DFT results

crystal	space group	system	method	remark	result
Lu₂S₂Te	Immm, No. 71	-	r2SCAN	-	calculated Eg 2.1 eV
Ge2SiC2	C2/m	-	PBEsol	-	ΔHf 0.6 eV per atom
BaHSeBr	P6₃mc, No. 186	-	SevenNet-l3i5 (machine-learned potential)	without LO-TO splitting	highest phonon wavenumber at q = 0 (without LO–TO splitting) 2194 cm^-1
DyNb2Al4	I4/mmm	-	WC	-	net spin moment 0.7 μB per atom
MgSiSe₃	C2/c, No. 15	-	WC	-	calculated Eg 1.3 eV
Sn₃Si₃C₈	R3m, No. 160	at 6 GPa	LAK	-	DOS within ~0.4 eV of EF 0.030 states/eV per atom
Hf5Al2N3	R-3m	-	PBEsol	-	calculated Eg 0.0 eV
Zr₃NO	R3̄, No. 148	-	revTPSS	-	DOS within ~0.2 eV of EF 0.491 states/eV per atom
BiUTe	P4/nmm, No. 129	-	PET-OMat-S (machine-learned potential)	-	volume per atom 30 Å³ per atom
SnPb₄Se₃Te₂	I4mm, No. 107	-	PBEsol	-	volume per atom 30 Å³ per atom
Cu₃IrTa₄	Pmmm, No. 47	+1.5% [010] uniaxial strain	rev-vdW-DF2	-	DOS within ~0.2 eV of EF 0.748 states/eV per atom
AlInIr₂Ti₂Mg₂	P4̄m2, No. 115	+1% biaxial strain parallel to (001)	MVS	-	calculated Eg 1.1 eV
ErCsO₂	R3̄m, No. 166	-	PBEsol	-	largest atomic spin magnetic moment 2.803 μB
Ga₃YB₄O₁₂	R32, No. 155	at 16 GPa	HSE06	-	calculated min. direct gap 7.359 eV
ZnPtRhTa	I4̄m2, No. 119	-	LDA+SOC	-	DOS within ~0.2 eV of EF 0.374 states/eV per atom; ⟨vF⟩ 3.027 10⁵ m/s
C₄Cl₃CoO₄Ge	R3, No. 146	at 1 GPa	optB88-vdW	doubtful	hole effective mass (harmonic mean over directions) 6.091 m_e
Zn₃AuSr₂	Imm2, No. 44	-	PBEsol	-	ΔHf -0.4 eV per atom
SrGe₂I₆	C2/m, No. 12	-1% biaxial strain parallel to (001)	evGW0@r2SCAN	-	calculated Eg 3.5 eV
ZnKRbS	F4̄3m, No. 216	-	PBEsol	-	ΔHf -0.4 eV per atom
Ga₂CoO₆	Pnnm, No. 58	ferromagnetic (001) sheets with alternating magnetization	optB88-vdW	doubtful: it includes the strain energy of another functional's geometry	total energy with respect to the ferromagnetically initialised solution 84.98 meV per Co atom
CdHg3STe3	Amm2	+1% biaxial strain in the (001) plane	Stillinger-Weber (force field)	-	volume per atom 32 Å³ per atom
Zn₂HgBeSe₄	R3m, No. 160	with the lattice vectors of BeHgZn₂S₄	PBEsol	-	average nearest-neighbor distance ⟨dNN⟩ 2.266 Å; ⟨dNN⟩ (Se site, 4-fold coordination) 2.335 Å
Cd₅MgS₅Se	P3m1, No. 156	-	HSEsol	-	effective mass of electrons 0.16 m_e
Al₂InYN₄	C2/m, No. 12	-	PBEsol	-	static dielectric constant 31